Calculated properties

PBE0 gives cubic SrHfO3 (Pm-3m) (remark: without LO-TO splitting) a top optical phonon of 591 cm-1.
r2SCAN meta-GGA predicts that ZrHgCd2 (P4/mmm, tetragonal) has a shear modulus of 33 GPa and a Young's modulus of 89 GPa.
HSE06 hybrid DFT gives AgScTe2 (P-421m) an energy of formation of -0.95 eV/atom.
r2SCAN meta-GGA predicts that Li6CuH8 (Fm-3m, cubic) has a volume of 8.2 Å³/atom.